Computed values

compound, space group, system, theory, remark, result
FeAl3, P42/mnm, "Ga on Al's site, site 4c at 0 0.5 0, in the growth that favours it most", r2SCAN with HSE06 band edges, "Its formation energy is below zero at every Fermi level, so either the crystal takes up this defect in bulk, or a competing phase that would limit it isn't listed", formation energy with Fermi level at valence band top (charge 0) -0.11 eV
C14H10HgN6S2, C2/c, "(20-1) surface, ending in CNS (out of CHNS) over H (out of CH2), H (out of CH), half a plane of C, half a plane of C, Hg, HN, half a plane of C, half a plane of C, CHNS, C (out of CH), CH (out of CH2) and 2 N, from the bulk band edges", DFT-HSE06, -, electron affinity 4.1 eV